Computed values

DFT (PBEsol) run on ordered BiSbS0.5Te2.5, Sb_Te^{0} (site 1 of 5) in a sheet, 20-atom cell (remark: doubtful) finished: work function = 5.12 eV